Computed values

oxygen-assisted abstraction H2O2* + O* → OOH* + OH* on Mo(110) precovered with 10.7 O per nm², periodic surface cell of 1.12 square nanometres by harmonic transition-state theory on optB88-vdW//rev-vdW-DF2 (remark: the same calculation in rev-vdW-DF2 missed its lab check on clean surfaces' barriers; an adsorbed state may be short-lived; the layer has a lower arrangement that the search missed; the layer rearranges into a higher form than its reference, and a lower one may exist; only an estimate, as no saddle converged) -> log10 of the forward rate coefficient in s⁻¹ per surface site at 200 °C, for unit coverages of the reactants 8.0, log10 of the forward rate coefficient in s⁻¹ per surface site at 300 °C, for unit coverages of the reactants 8.8, log10 of the forward rate coefficient in s⁻¹ per surface site at 400 °C, for unit coverages of the reactants 9.4
adsorbate-free GaAs(110), reaction H2S → SH* + H* (dissociative adsorption), 1.35 nm² simulation cell by r²SCAN+rVV10 -> r(H-As), bond formed, in the product geometry 1.51 Å, r(S-Ga), bond formed, in the product geometry 2.23 Å
TiN(111) covered by 2/3 ML O + 1/3 ML OH, both on the N sites that continue the bulk lattice, C atom (in C8H27HfN4; bonded to 3 H and N; one of 8 alike) of reacted Hf(NMe2)4 (turned into C8H27HfN4 (with H3 from the slab, on O)), areal coverage of 0.62 per square nanometer by RPBE ΔSCF on r²SCAN+rVV10 geometries (remark: not checked against measurements; an idealized termination; other products may be lower; the hole is probably overscreened in this small cell) -> core-level C 1s binding-energy shift (relative to C bonded to 3 H and N in gaseous Hf(NMe2)4, a mean over 8 such atoms, after adding the adsorbate-free surface's work function) -0.29 eV
cubic Ga1 Sb1 (F-43m), compressive loading in the [111] direction, uniaxial stress state by r²SCAN -> compressive true stress σ_true at 12% compressive strain 11.7 GPa, compressive true stress σ_true at 14% compressive strain 13.6 GPa
2H-phase MoS2 (P63/mmc) with 4.17% Ru-for-Mo substitution (dopant concentration 7.7×10²⁰ cm⁻³), bulk layered crystal, periodic neutral dopants, undoped r2SCAN+rVV10 lattice, site symmetry mm2, no SOC by HSE06 on r²SCAN+rVV10 geometries (remark: not checked against measurements; another form is close in energy, and other methods may prefer it) -> energy of the K conduction-band valley above the conduction-band minimum (undoped host) 0.001 eV, change on doping in the energy of the conduction valley at K relative to the band edge -0.057 eV
Q³ α-cristobalite SiO2(101) surface (4.9 SiOH nm⁻²), band of the Si-O stretch of OH bonded to Si (mixed with the bend of OH bonded to Si; motion of the slab's own bonds; the lower in wavenumber of 2 such; 2 modes per cell) at the reacting site after the step O-H* + MoOCl4 → O-MoOCl3* + HCl, slab model with a cell area of 1.6 nm² by GGA-PBEsol (remark: such values missed their lab check in r2SCAN+rVV10; the product may have lower forms; less sure, as it couples to atoms that were held) -> mean harmonic wavenumber weighted by IR intensity 863 cm-1
substrate-free HfO2 film with a thickness of 8 cation layers, cut parallel to the (110) plane of the polar Pca21 crystal, polar axis along c, each face with 1 extra O in peroxide form per 36 Å² surface cell by r²SCAN+rVV10 (remark: not checked against measurements) -> surface stress σ_s parallel to the 5.04 Å side of the cell (+ tensile, − compressive) -2.57 N/m, magnitude of the surface shear stress along the 5.04 Å cell edge 0.01 N/m
cubic Hf1 N1 (Fm-3m), vacancy-mediated Ge diffusion, at a Hf lattice site with a paired Hf vacancy, rich limits bounded by the pure elements or by spontaneously forming vacancies, no competing compounds included by RPBE on r²SCAN geometries (remark: the same calculation in r2SCAN missed its lab check; diffusion in real samples may be far faster) -> E_a for diffusion, equilibrium c_v, Hf-rich 3.75 eV, E_a for diffusion, equilibrium c_v, N-rich 2.98 eV
atomic H adsorbed on Ru(0001) precovered with 1.9 Me-amd per nm², 1.59 nm² cell, Me-amd: N,N'-dimethylacetamidinate by r²SCAN+rVV10//rev-vdW-DF2 (remark: the same calculation in rev-vdW-DF2 missed its lab check on clean surfaces) -> E_form (ref. H2(g)) -0.56 eV
amorphous InGaZnO_x (In/Ga/Zn molar ratio 1/2/1), O atom (bonded to 2 Ga and 1 Zn; 2.76 Å from the defect) at an O vacancy holding one H (charge -1; as H on metal; the missing O was bonded to 1 In, 1 Ga and 1 Zn; nearest metals In at 1.6 Å, Zn at 1.9 Å, Ga at 2.1 Å, Ga at 3.1 Å and Ga at 3.3 Å) by LAK on r²SCAN geometries (remark: such values missed their lab check; a learned potential made the glass; it may ionize in a larger cell; metals trap two of the electrons, and in HSE06 such forms are almost never as stable as charge +1; includes a lasting rearrangement of the glass) -> electric quadrupole coupling constant C_Q of the O-17 nucleus 4.48 MHz
gaseous Ti(SiMe3)(OMe)3, name: trimethoxo(trimethylsilyl)titanium by binary-encounter-Bethe (BEB) theory on G0W0 levels//ωB97X-D3(BJ) (remark: not checked against measurements) -> total electron-impact ionization cross section at 8 eV 0.0539 Å², total electron-impact ionization cross section at 10 eV 0.473 Å², total electron-impact ionization cross section at 12 eV 1.86 Å², total electron-impact ionization cross section at 15 eV 5.04 Å², total electron-impact ionization cross section at 20 eV 12.4 Å², total electron-impact ionization cross section at 30 eV 22.7 Å²
amorphous Ta2O5 network, reaction Ta-O + HBr → Ta-Br + H-O of one molecule with one Ta-O bond, local geometry of one site selected for a low transition state: Ta–O 1.89 Å, Ta–O–Ta 160°, 5 O nearest neighbours at the attacked Ta, 2 Ta at the leaving O by r²SCAN on r²SCAN+rVV10 geometries (remark: the same calculation in r2SCAN+rVV10 missed its lab check on reaction energies; a learned potential made the glass; the search is unsure in glasses with a metal; the molecule splits at another bond first; the attacked bond doesn't fully break) -> reaction energy relative to the gas-phase molecule and the pristine glass (negative = exothermic) 0.61 eV